{"formula": "Zn₃Sc₂Ge", "sg": "No. 26", "xc": "DFT-r2SCAN", "bulk modulus B_0 [GPa]": 91}
{"formula": "Fe2VSi", "sg": "Fm-3m", "xc": "DFT-r2SCAN", "bulk modulus B_0 [GPa]": 209}
{"formula": "In5Se8", "sg": "F-43m", "xc": "r2SCAN+rVV10", "bulk modulus B_0 [GPa]": 45}
{"formula": "Fe₃Zr", "sg": "No. 194", "xc": "DFT-r2SCAN", "bulk modulus B_0 [GPa]": 148}
{"formula": "Dy₃S₂", "sg": "No. 166", "xc": "DFT-r2SCAN", "bulk modulus B_0 [GPa]": 80}
{"formula": "Cu3NbTe2Se2", "sg": "Cmm2", "xc": "r2SCAN+rVV10", "bulk modulus B_0 [GPa]": 40}
{"formula": "HgLa₃O", "sg": "No. 74", "xc": "r2SCAN+rVV10", "bulk modulus B_0 [GPa]": 72}
{"formula": "Cu₃Y₇Te₁₂", "sg": "No. 1", "xc": "r2SCAN+rVV10", "bulk modulus B_0 [GPa]": 41}
{"formula": "AgAsS", "sg": "No. 62", "xc": "DFT-r2SCAN", "bulk modulus B_0 [GPa]": 53}
{"formula": "ZrRb₄Se₄", "sg": "No. 137", "xc": "r2SCAN+rVV10", "bulk modulus B_0 [GPa]": 19}
{"formula": "InHgAc₂", "sg": "No. 51", "xc": "DFT-r2SCAN", "bulk modulus B_0 [GPa]": 44}
{"formula": "NaMnVO4", "sg": "Pnma", "xc": "r2SCAN+rVV10", "bulk modulus B_0 [GPa]": 90}
{"formula": "RhMn₄S₈", "sg": "No. 12", "xc": "DFT-r2SCAN", "bulk modulus B_0 [GPa]": 59}
{"formula": "Mn₂CaF₆", "sg": "No. 162", "xc": "r2SCAN+rVV10", "bulk modulus B_0 [GPa]": 78}
{"formula": "Sn₃In₃Zr₁₀", "sg": "No. 189", "xc": "r2SCAN+rVV10", "bulk modulus B_0 [GPa]": 110}
{"formula": "Nb₅Ba₂O₉", "sg": "No. 123", "xc": "r2SCAN+rVV10", "bulk modulus B_0 [GPa]": 200}
{"formula": "La3PbSn6", "sg": "Cmmm", "xc": "DFT-r2SCAN", "bulk modulus B_0 [GPa]": 54}
{"formula": "InAsTe", "sg": "Pnma", "xc": "r2SCAN+rVV10", "bulk modulus B_0 [GPa]": 23}
{"formula": "cubic strontium titanium trioxide", "xc": "DFT-r2SCAN", "bulk modulus B_0 [GPa]": 190, "observed": "bulk modulus 174 GPa (perovskite, isotropic aggregate)"}
{"formula": "W₄Gd₂O₁₅", "sg": "No. 2", "xc": "DFT-r2SCAN", "bulk modulus B_0 [GPa]": 65}
{"formula": "Ag16Cu8TcP7Se32", "sg": "P1", "xc": "DFT-r2SCAN", "bulk modulus B_0 [GPa]": 42}
{"formula": "Eu₄SrO₅", "sg": "No. 87", "xc": "DFT-r2SCAN", "bulk modulus B_0 [GPa]": 102}
{"formula": "MoGeSi", "sg": "No. 129", "xc": "DFT-r2SCAN", "bulk modulus B_0 [GPa]": 185}
{"formula": "inverse perovskite Ba₃GeO", "sg": "No. 62", "xc": "r2SCAN+rVV10", "bulk modulus B_0 [GPa]": 42}